Computed values

monoclinic HfO₂ (space group P2₁/c), W–vacancy defect pair (W_Hf–V_O), charge +1, spin 1/2, on the O site with 4 Hf at a mean 2.20 Å, about C1 symmetry, nucleus: Hf with 6 O at 2.04 to 2.20 Å, 3.4 Å from the atom with the most spin by HSE06 (remark: hardly checked against measurements for such a metal; the isotropic part lacks core polarization) -> principal component of A(¹⁷⁷Hf) with the smallest absolute value -19.6 MHz, intermediate-magnitude principal value of the ¹⁷⁷Hf hyperfine tensor -20.8 MHz, ¹⁷⁷Hf principal hyperfine coupling constant (largest in magnitude) -25.8 MHz